First-principles data

At the r²SCAN level, RbAgThCl6 in P-31c shows a bandgap (r2SCAN, SOC not included) of 3.94 eV. At the r²SCAN level, BaBe$_2$Si$_2$O$_7$ in Pmn2$_1$ shows a bandgap (r2SCAN, SOC not included) of 6.62 eV. According to r²SCAN, TiO(IO$_3$)$_2$ in Cmc2$_1$ has a bandgap (r2SCAN, SOC not included) of 2.84 eV. At the r²SCAN level, Y4Al2O9 in P21/c shows a bandgap (r2SCAN, SOC not included) of 5.04 eV. At the r²SCAN level, AcAgO$_2$ in P6$_3$/mmc shows a bandgap (r2SCAN, SOC not included) of 2.90 eV. According to r²SCAN, CaReO4Cl·2H2O in Cmcm has a bandgap (r2SCAN, SOC not included) of 3.68 eV. According to r²SCAN, BaY$_6$Si$_3$B$_6$O$_{24}$F$_2$ in P3m1 has a bandgap (r2SCAN, SOC not included) of 5.92 eV. At the r²SCAN level, trigonal V2PaKO8 in P-3m1, No. 164 shows a bandgap (r2SCAN, SOC not included) of 3.46 eV. According to r²SCAN, imiterite (Ag$_2$HgS$_2$) in P2$_1$/c has a bandgap (r2SCAN, SOC not included) of 0.88 eV. At the r²SCAN level, MgSb2Te4 in C2/m shows a bandgap (r2SCAN, SOC not included) of 0.78 eV. According to r²SCAN, YInI$_6$ in C2 has a bandgap (r2SCAN, SOC not included) of 1.87 eV. At the r²SCAN level, smithsonite (ZnCO$_3$) in R$\bar{3}$c shows a bandgap (r2SCAN, SOC not included) of 4.41 eV. According to r²SCAN, SrMgSe$_2$ in R$\bar{3}$m has a bandgap (r2SCAN, SOC not included) of 2.78 eV. At the r²SCAN level, antifluorite Li$_2$O shows a bandgap (r2SCAN, SOC not included) of 5.77 eV. In the lab, it shows a band gap of 8.0 eV (single crystal). At the r²SCAN level, In2SiClF5 in I4mm shows a bandgap (r2SCAN, SOC not included) of 3.28 eV. At the r²SCAN level, Rb2NaZn2H5C4O14 in P21/c shows a bandgap (r2SCAN, SOC not included) of 5.01 eV. According to r²SCAN, Cs2TeCl4F2 in I4/mmm has a bandgap (r2SCAN, SOC not included) of 2.87 eV. According to r²SCAN, Na$_2$PdRh$_2$Se$_6$ in C2/m has a bandgap (r2SCAN, SOC not included) of 0.59 eV. At the r²SCAN level, RuC$_4$O$_4$I$_2$ in C2/c shows a bandgap (r2SCAN, SOC not included) of 2.58 eV. According to r²SCAN, Ag3NbSe4 in P-43m has a bandgap (r2SCAN, SOC not included) of 1.59 eV. At the r²SCAN level, Na2HfGeSe4 in P2/m shows a bandgap (r2SCAN, SOC not included) of 0.56 eV. According to r²SCAN, K$_2$Ce(NO$_3$)$_6$ in P2$_1$/c has a bandgap (r2SCAN, SOC not included) of 1.92 eV. According to r²SCAN, Ca$_3$SbP in Pmmn has a bandgap (r2SCAN, SOC not included) of 1.06 eV. According to r²SCAN, NaZnInF$_4$ in P2$_1$/m has a bandgap (r2SCAN, SOC not included) of 3.68 eV.